First-principles data

A complex of a La monovacancy and Hf replacing La (V_{La}–Hf_{La}) in hexagonal La2O3 (charge -1, spin 1/2, about C1 symmetry, nucleus: La with 7 O at 2.36 to 2.86 Å, 2.86 Å from the atom with the most spin) was studied in DD-PBE0 on HSE06 geometries (remark: this charge is never the stable one; not fully relaxed; the isotropic part lacks core polarization), where its isotropic ¹³⁹La hyperfine coupling a equals -22.2 MHz and its axial ¹³⁹La hyperfine coupling b (A∥ = a + 2b) equals -1.67 MHz.